Calculated properties

We ran r2SCAN on a bromine atom occupying a boron lattice site in hexagonal HfB2 (1 in 16) (remark: doubtful: the cell, or its vacuum, may be too small for this result) and found that its mean distance from the doped site to its 3 nearest neighbours is 2.655 Å and its change in volume per atom is 9.704 %.

We ran HSE06 on a lead atom occupying a bismuth lattice site in Sr5Bi3 (P6_3/mcm, hexagonal) (1 in 12) and found that its density of states within about 0.4 eV of the Fermi level is 0.227 states/eV per atom.